DFT results

compound & symmetry & method & remark & mixing energy relative to CsAuO and CsAgO in the I4/mmm structure [meV per atom] \\
\hline
AuAgCs2O2 & #69 & DFT (PBE) & doubtful: it includes the strain energy of another functional's geometry & -7.726 \\